DFT results

Within r²SCAN, monoclinic AgGe₃Te₄ (Pm) (remark: without scattering by electrons; metallic, and in good metals electrons carry most of the heat; the lattice part leaves out scattering by electrons, so may be too high) is found to have a lattice thermal conductivity κa at 300 K from r2SCAN BTE calculations of 0.81 W m-1 K-1, a κL along b at 300 K (r2SCAN, phonon BTE) of 1.17 W m-1 K-1, a κph ∥ c (300 K, BTE, r2SCAN) of 0.58 W m-1 K-1, a mean κ_lat at 300 K with no phonon–isotope scattering (r2SCAN phonon BTE) of 0.89 W m-1 K-1 and a κL along the highest-κ direction at 300 K (r2SCAN, BTE) of 1.17 W m-1 K-1.
Within r2SCAN+rVV10, tetragonal CuZn₂InSe₄ (I4̄2m) is found to have a lattice thermal conductivity κa at 300 K from r2SCAN BTE calculations of 8.66 W m-1 K-1, a κL along b at 300 K (r2SCAN, phonon BTE) of 8.66 W m-1 K-1, a κph ∥ c (300 K, BTE, r2SCAN) of 8.64 W m-1 K-1, a Λ50 at 300 K (phonon BTE, r2SCAN) of 128.2 nm, a mean κ_lat at 300 K with no phonon–isotope scattering (r2SCAN phonon BTE) of 8.77 W m-1 K-1 and a four-phonon scattering rate of heat-carrying phonons normalized to their total rate at 300 K (Boltzmann equation, r2SCAN functional) of 16.4 %.
orthorhombic BaGa₂O₃S (Imm2) was studied in r²SCAN, where its lattice thermal conductivity κa at 300 K from r2SCAN BTE calculations equals 2.12 W m-1 K-1, its κL along b at 300 K (r2SCAN, phonon BTE) equals 1.26 W m-1 K-1, its κph ∥ c (300 K, BTE, r2SCAN) equals 1.61 W m-1 K-1, its Λ50 at 300 K (phonon BTE, r2SCAN) equals 24.7 nm, its mean κ_lat at 300 K with no phonon–isotope scattering (r2SCAN phonon BTE) equals 1.67 W m-1 K-1 and its four-phonon scattering rate of heat-carrying phonons normalized to their total rate at 300 K (Boltzmann equation, r2SCAN functional) equals 19.9 %.
rhombohedral MgInGaO₄ (R3m) was studied in r²SCAN, where its lattice thermal conductivity κa at 300 K from r2SCAN BTE calculations equals 22.94 W m-1 K-1, its κL along b at 300 K (r2SCAN, phonon BTE) equals 22.94 W m-1 K-1, its κph ∥ c (300 K, BTE, r2SCAN) equals 15.95 W m-1 K-1, its Λ50 at 300 K (phonon BTE, r2SCAN) equals 84.1 nm, its mean κ_lat at 300 K with no phonon–isotope scattering (r2SCAN phonon BTE) equals 20.80 W m-1 K-1 and its four-phonon scattering rate of heat-carrying phonons normalized to their total rate at 300 K (Boltzmann equation, r2SCAN functional) equals 4.7 %.